DFT results

Calculations on a rhenium dopant on an aluminum site in α-Al2O3 (charge +1, spin 3/2, about C3 symmetry, nucleus: Al with 6 O at 1.85 to 1.97 Å, 3.3 Å from the atom with the most spin, mean of 3 alike) with PBEsol on HSE06 geometries (remark: the isotropic part lacks core polarization) yield an isotropic ²⁷Al hyperfine coupling a of 7.00 MHz and an axial ²⁷Al hyperfine coupling b (A∥ = a + 2b) of 0.83 MHz.

With r2SCAN on HSE06 geometries, we obtain for a boron dopant on an aluminum site neighboring a sulfur dopant on a nitrogen site in w-AlN (charge 0, spin 1/2, about Cs symmetry, nucleus: Al with 4 N at 1.90 to 1.93 Å, 3.12 Å from the atom with the most spin, mean of 2 alike) (remark: this charge is never the stable one; the isotropic part lacks core polarization) an isotropic ²⁷Al hyperfine coupling a of 27.7 MHz and an axial ²⁷Al hyperfine coupling b (A∥ = a + 2b) of 1.76 MHz.

Calculations on an aluminum dopant on a hafnium site neighboring a fluorine dopant on an oxygen site in HfZrO4 in Pc, monoclinic (polar orthorhombic phase, Hf and Zr in alternate (001) planes, charge -1, spin 1/2, on the O site with 2 Hf and 1 Zr at a mean 2.11 Å, about C1 symmetry, nucleus: Al with 5 O at 1.89 to 2.00 Å and 1 F at 1.93 Å, part of the defect, 4.05 Å from the atom with the most spin) with r2SCAN on HSE06 geometries (remark: the isotropic part lacks core polarization) yield an isotropic ²⁷Al hyperfine coupling a of 0.80 MHz and an axial ²⁷Al hyperfine coupling b (A∥ = a + 2b) of 0.21 MHz.